Calculated properties

compound	symmetry	system	functional	remark	⁹¹Zr quadrupole coupling constant C_Q [MHz]	spin density integrated over the atom's Voronoi cell [electrons]
monoclinic ZrO2	P21/c	Hf on Zr's site next to interstitial O, charge +1, spin 1/2, about C1 symmetry, nucleus: Zr with 8 O at 2.07 to 2.58 Å, 2.58 Å from the atom with the most spin	PBEsol on HSE06 geometries	this charge is never the stable one	-25.5	-0.003